{"formula": "GaS/MgPSe3 vdW heterojunction", "xc": "HSE06 with r2SCAN's spin-orbit shift", "computed band gap E_g of MgPSe3 [eV]": 3.039, "computed band gap E_g of GaS [eV]": 3.297}
{"formula": "ZrNCl/GeSe vdW heterojunction", "xc": "HSE06 with r2SCAN's spin-orbit shift", "remark": "unreliable, as it has next to no gap", "computed band gap E_g of GeSe [eV]": 1.819, "computed band gap E_g of ZrNCl [eV]": 2.881}